Formula & Space group & Case & Theory & Remark & Result \\
\hline
dissociation of adsorbed NH into adsorbed H and N on Ni(111) & - & - & harmonic transition-state theory on optB88-vdW//rev-vdW-DF2 & the same calculation in rev-vdW-DF2 missed its lab check on barriers & log10 of the forward rate constant in s⁻¹ (200 °C) 0.2; log10 of the forward rate constant in s⁻¹ (300 °C) 2.6; log10 of the forward rate constant in s⁻¹ (400 °C) 4.3; log10 of the backward rate constant in s⁻¹ (300 °C, per site at unit coverages) 4.6 \\
Si(100)-(2×1), with one H on each dimer atom & - & B atom (in B2H5; bonded to 3 H and B, and to Si of the surface) of the adsorbed product of the step Si-H* + B2H6 → Si-B2H5* + H2, coverage 0.85 per nm² & r2SCAN ΔSCF on r2SCAN+rVV10 geometries & not checked against measurements; the product may have lower forms & initial-state part of the B 1s shift (relative to B bonded to 4 H and B in gaseous B2H6) 0.48 eV \\
reaction Mo(CH2CHCH2)Cp(CO)2* → Mo(CH2CHCH2)(CO)2* + (Cp)* on Mo(321) & - & - & RPBE//rev-vdW-DF2 & the barrier may be far too high, as the path may not begin at the reactant's lowest pose & activation barrier from the adsorbed reactant 0.40 eV; energy of the transition state relative to the gas-phase reactant -1.95 eV \\
BHCl/Cu(111) adsorption system & - & - & optB88-vdW//rev-vdW-DF2 & the same calculation in rev-vdW-DF2 missed its lab check & formation energy (against BH3(g), HCl(g) and H2(g)) -1.36 eV \\
acetylacetone (enol) adsorbed on α-cristobalite SiO2(101) with 4.9 Si-CH3 per nm² & - & coverage 0.61 per nm², intact & RPA+rSE@PBEsol//r2SCAN+rVV10 & not checked against measurements; at best metastable, as a reacted form is lower in r2SCAN+rVV10 & adsorption energy (negative if bound) -0.40 eV \\
silicon dangling bond with two Si neighbors and one O neighbor, near the interface between Si(001) and HfO$_{2}$ & - & 0.6 Å into the Si from interface 2, the lower (001) face of Si against HfO2, total charge 0, reaction: Si-H → bare Si + H in a nearby bond & HISS + transition-state theory with a kT/h prefactor & one path at one site in one model; the same calculation in HSE06 missed its lab check & log10 of the zero-point-corrected forward rate per second (at 125 °C) -23.5; log10 of the zero-point-corrected forward rate per second (at 400 °C) -8.4; log10 of the zero-point-corrected reverse rate per second (at 125 °C) 5.8; log10 of the zero-point-corrected reverse rate per second (at 400 °C) 8.9 \\
•Ga≡N3 defect near the interface of Si$_{3}$N$_{4}$ on polar-face GaN & - & 0.6 Å into the GaN from interface 1, the Ga face, (0001), of GaN against Si3N4, total charge 0, reaction: Ga-H + HF → Ga-F + H2 & r2SCAN meta-GGA & one path at one site in one model; not checked against measurements & reaction energy (final less initial state) -0.89 eV \\
bare Ru(0001) surface & - & tetrakis(tert-butoxo)hafnium adsorbed, surface cell area 1.57 nm², p = 10 Pa & transition-state theory on rev-vdW-DF2//r2SCAN+rVV10 & this method missed its lab check on desorption & log10 of the equilibrium fractional coverage by the intact molecule, ignoring reactions (250 °C) 0.0 \\
gas-phase fragmentation [ReO$_{3}$(OH)]⁺ → [ReO$_{3}$]⁺ + OH & - & - & ωB97M-V//ωB97X-D3(BJ) & not checked against measurements & dissociation energy at 0 K 3.65 eV \\
loss of one H atom from adsorbed CH$_{3}$C(CH)OH to the Ir(111) surface, leaving CH$_{3}$C(C)OH* and H* & - & - & RPBE//rev-vdW-DF2 & the top lies below the separated reactants or products & activation barrier from the adsorbed reactant -0.01 eV \\
L12 Pt$_{3}$Zn & Pm$\bar{3}$m & - & rev-vdW-DF2 & not checked against measurements & harmonic enthalpy of formation at 298 K -0.316 eV/atom \\
oxygen vacancy near the a-Al$_{2}$O$_{3}$/a-SiO$_{2}$ interface & - & interface 1, depth 2.6 Å into a-Al$_{2}$O$_{3}$, 3 aluminum neighbors & HSE06 hybrid DFT & one site in one model & net spin moment (charge state -1) 1 μB; shortest distance across the vacancy, Al-Al (charge state -1) 2.60 Å; largest Hirshfeld spin of one atom, on Al (charge state -1) 0.38 μB \\
gas-phase reaction Al(N(CH3)2)(CH3)2 → Al(CH3)2 + N(CH3)2 & - & - & rev-vdW-DF2//PBE0-D3(BJ) & not checked against measurements & reaction enthalpy at 298 K 374.8 kJ/mol \\
saturated AlN(10$\bar{1}$0) with one Al–NH$_{2}$ bond per topmost Al and one N–H bond per topmost N & - & band of the rock of CH2 bonded to C and N (mixed with the rock of CH3 bonded to C; rock of CH3 bonded to N; the higher in wavenumber of 2 such; one mode per cell) at the reacting site after the step N-H* + Hf(NEtMe)4 → N-Hf(NEtMe)3* + HNEtMe, computational cell 0.9 nm² in area & r2SCAN+rVV10 & noisy force constants; the product may have lower forms & share of the named motion in the band 34 % \\
TiSi$_{2}$(001) (Strukturbericht C54, clean surface) & - & C atom (bonded to 3 H and N; one of 2 alike) of intact adsorbed HNMe2, adsorbed at a surface density of 0.64 × 10¹⁴ per cm² & RPBE ΔSCF on r2SCAN+rVV10 geometries & not checked against measurements; the thin slab distorts; the surface is metastable, as it has a lower form & core-level C 1s binding-energy shift (relative to C bonded to 3 H and N in gaseous HNMe2, after adding the adsorbate-free surface's work function) -1.29 eV \\
RuAl(110) (clean surface) & - & surface Ru atom (bonded to 6 Al and 4 Ru, and to 2 Cl and Mo of the adsorbate; 0.4 Å above the adsorbate-free surface's top heavy atom) beside intact adsorbed MoOCl4, adsorbed at a surface density of 1.00 × 10¹⁴ per cm² & PBEsol ΔSCF on r2SCAN+rVV10 geometries & its lab check passed, but had no case like this; at best metastable, as a reacted form is lower & core-level Ru 3d5/2 binding-energy shift (relative to the substrate's own line) 0.52 eV \\